First-principles data

Calculations on chlorine substituting for oxygen in amorphous indium gallium oxide with In:Ga = 3:1 (O site, d(Ga–O) = 1.84, 1.88 Å and d(In–O) = 2.18 Å in the defect-free cell) with HSE06 (relaxed in HSE06) (remark: a learned potential made the glass; not checked against measurements; one site in one model; the ion has left its site, so it's more like an interstitial near a neutral vacancy) yield a transition level ε(+1/-1) measured down from the CBM of -0.70 eV.
Calculations on the reaction Si-H + H2O → Si-OH + H2 of one molecule with one Si-H bond in silicon-rich a-SiN:H ([H] = 13 at.%, cell composition Si52N56H16) (at one 1.49 Å bond picked for a low transition state, with the attacked Si bonded to 1 H, 2 N and 1 Si, and the leaving H to 1 Si) with transition-state theory on r²SCAN+rVV10 (remark: not checked against measurements; the glass is a bond-switching model; no tunnelling or back reaction) yield a log₁₀ A (pre-exponential factor A in s⁻¹, with zero-point correction, 25 °C) of 14.7, a log₁₀ k (k in s⁻¹, from the reactant complex, 400 °C) of 8.7, a log10 per-bond rate (s⁻¹, equilibrated with 1 bar of gas, 400 °C) of 0.5, a log₁₀ A (pre-exponential factor A in s⁻¹, with zero-point correction, 400 °C) of 13.7, a log₁₀ k (k in s⁻¹, from the reactant complex, 900 °C) of 10.5 and a log10 per-bond rate (s⁻¹, equilibrated with 1 bar of gas, 900 °C) of 2.6.
Calculations on a Ga atom (bonded to 5 O at 1.86 to 2.28 Å) in a-InGaZnO (In:Ga:Zn = 1:2:1) (quenched structure 1, no defects) with LAK on r²SCAN geometries (remark: such values missed their lab check; a learned potential made the glass) yield a C_Q(⁷¹Ga) of -12.8 MHz.
With rev-vdW-DF2//r²SCAN+rVV10, we obtain for the reaction [C4H9O3P]H* + Ru(EtCp)(dmpd) → [C4H9O3P]Ru(EtCp)* + Hdmpd (Ru(EtCp)(dmpd) = (2,4-dimethylpentadienyl)(ethylcyclopentadienyl)ruthenium) at a full inhibitor layer of butylphosphonic acid (bound by BuPO3H2 → PC4H10O3* + ½ H2; 5.6 per nm²) on pristine (100) surface of TiN (1.78 nm² surface unit cell) (remark: not checked against measurements; from a constrained structure, not a true saddle) a ΔE‡ relative to the separated reactants of 8.57 eV.
With r²SCAN+rVV10, we obtain for H2 adsorbed on amorphous TiO2 with 4.1 OH per nm², carrying the product of Mo(CO)6 → Mo(CO)5* + CO (1.46 nm² cell) (remark: one patch of a glass that a learned potential made) a shortest distance from the molecule's H to the surface's Ti of 3.24 Å and a Bader net charge of the adsorbate of 0.00 e.
With DD-PBE0 on r²SCAN geometries, we obtain for an extra Cu atom in amorphous SiOCN with 11% H (charge +1, Fermi level at mid-gap, mean over cells' lowest sites) (remark: not checked against measurements; the glass is a bond-switching model) a solution energy (atomic Cu reference) of -1.54 eV.
With r²SCAN with HSE06 band edges, we obtain for a Ga-for-Ba substitution in rhombohedral barium metatitanate (R3m) (chemical potentials referenced to the elemental phases) (remark: not checked against measurements) an E_form (E_F at midgap) of 4.69 eV and a preferred defect charge q with the electron chemical potential at mid-gap of 1 e.
With r²SCAN, we obtain for a Mo interstitial in zinc blende ZnSe a QTAIM charge of the Mo atom with the defect in the +3 charge state of 1.15 e, a QTAIM charge of the Mo atom with the defect in the +2 charge state of 0.91 e, a QTAIM charge of the Mo atom with the defect in the +1 charge state of 0.67 e and a QTAIM charge of the Mo atom with the defect in the 0 charge state of 0.45 e.